r²SCAN run on CoPt2 (Cmcm) finished: ε″ (interband, 0.5 eV) = 95, ε″ (interband, 0.75 eV) = 77, ε″ (interband, 1 eV) = 55, ε″ (interband, 1.25 eV) = 48, ε″ (interband, 1.5 eV) = 45, ε″ (interband, 2 eV) = 29
r²SCAN run on rhombohedral V3PtC (R-3m) finished: ε″ (interband, 3 eV) = 21, ε″ (interband, 5 eV) = 10